Compound, Case, Theory, Remark, Result
wurtzite-structure GaN containing 12.5 at.% magnesium and 4.17 at.% tungsten relative to total cations, "no applied stress, one SQS realization with cell contents Ga40Mg6W2N48", PBEsol, not checked against measurements, "ε_⊥(0) relative to c at fixed strain 11.06; c-axis static dielectric constant, strain-clamped 12.90"
wurtzite-structure GaN containing 8.33 at.% calcium and 8.33 at.% titanium relative to total cations, "(0001) thin film under 0% biaxial strain, one quasirandom Ga40Ca4Ti4N48 supercell", r2SCAN, not checked against measurements, "ε_⊥(0) relative to c at fixed strain 10.76; c-axis static dielectric constant, strain-clamped 13.14"
wurtzite Zn0.67Mg0.33O with silicon substituted on 2.08% of cation sites and a compensating cation-vacancy concentration of 2.08% of cation sites, "no applied stress, one SQS realization with cell contents Zn30Mg16SiO48", r2SCAN+rVV10, not checked against measurements, "ε_⊥(0) relative to c at fixed strain 7.59; c-axis static dielectric constant, strain-clamped 8.59"
wurtzite Zn0.67Mg0.33O with lanthanum substituted on 4.17% of cation sites and a compensating cation-vacancy concentration of 2.08% of cation sites, "no applied stress, one SQS realization with cell contents Zn29Mg16La2O48", r2SCAN+rVV10, not checked against measurements, "ε_⊥(0) relative to c at fixed strain 7.90; c-axis static dielectric constant, strain-clamped 9.94"
wurtzite-structure GaN with 16.7% of its cation sites occupied by Fe, "no applied stress, one SQS realization with cell contents Ga40Fe8N48", r2SCAN+rVV10, not checked against measurements; an electronic state is unsure, "ε_⊥(0) relative to c at fixed strain 10.50; c-axis static dielectric constant, strain-clamped 11.70"
wurtzite-structure ZnS with 16.7% of its cation sites occupied by Cd, "no applied stress, one SQS realization with cell contents Zn40Cd8S48", r2SCAN, not checked against measurements, "ε_⊥(0) relative to c at fixed strain 8.43; c-axis static dielectric constant, strain-clamped 8.96; high-frequency dielectric constant perpendicular to the c axis 5.37; ε_∞,∥ 5.47"
wurtzite-structure Al0.67Sc0.33N containing 2.08 at.% magnesium and 2.08 at.% silicon relative to total cations, "no applied stress, one SQS realization with cell contents Al30Sc16SiMgN48", r2SCAN, -, "ε_⊥(0) relative to c at fixed strain 9.46; c-axis static dielectric constant, strain-clamped 12.89"
wurtzite GaN with Ca on 8.33% of the cation sites and Si on 8.33% of the cation sites, "(0001) film at 0% biaxial strain, one quasi-random Ga40Ca4Si4N48 cell", LDA, not checked against measurements, "ε_⊥(0) relative to c at fixed strain 10.28; c-axis static dielectric constant, strain-clamped 11.25"